First-principles data

## amorphous InGaO_x (In/Ga = 1/1), O atom (bonded to 3 In; 2.99 Å from the defect) at interstitial H (charge +1; as a hydroxyl; nearest metals In at 2.5 Å, Ga at 2.7 Å, In at 2.7 Å, In at 2.8 Å and Ga at 2.9 Å)
r2SCAN meta-GGA results
remark: not checked against measurements; a learned potential made the glass; without the cell's charged background, about 0.2 eV higher per unit of positive charge; with the core hole its sign may differ
initial-state O 1s core-level shift (CLS) from the mean O binding energy in the defect-free film: -0.33 eV
O 1s binding energy shift in the initial-state approximation, relative to the same atom without the defect: 0.03 eV

## amorphous mixed oxide of indium, gallium and zinc in the atomic proportions 3:2:1, O atom (bonded to 3 In and 1 Zn; 3.88 Å from the defect) at an O vacancy (charge +2; the missing O was bonded to 1 In, 2 Ga and 1 Zn; nearest metals Zn at 2.4 Å, Ga at 2.5 Å, In at 2.8 Å, Ga at 2.9 Å and Ga at 3.5 Å)
r2SCAN meta-GGA results
remark: not checked against measurements; a learned potential made the glass; without the cell's charged background, about 0.2 eV higher per unit of positive charge; with the core hole its sign may differ
initial-state O 1s core-level shift (CLS) from the mean O binding energy in the defect-free film: 0.20 eV
O 1s binding energy shift in the initial-state approximation, relative to the same atom without the defect: -0.05 eV